- orthorhombic LaNi2Al5 (space group Immm): r2SCAN reflectivity at 450 nm 55 %, reflectivity at 550 nm 57 %, reflectivity at 633 nm 53 %, reflectivity at 650 nm 52 %